Computed values

r²SCAN+rVV10 gives a free-standing (100) slab of tetragonal (P42/nmc) HfO₂ with 8 cation layers (indices based on a 3.6 × 3.6 × 5.2 Å unit cell, +1.5% in-plane biaxial strain, no adsorbates) (remark: not checked against measurements; the film left that phase as it relaxed, and what it became depends on the search) an excess stress per surface in the direction of the 5.23 Å cell edge (positive values tensile) of -7.54 N/m, a surface excess stress per side of the slab, at right angles to the 5.23 Å cell axis (negative if compressive) of 10.67 N/m and a magnitude of the excess stress σ_xy per face (x along the 5.23 Å cell edge) of 0.03 N/m.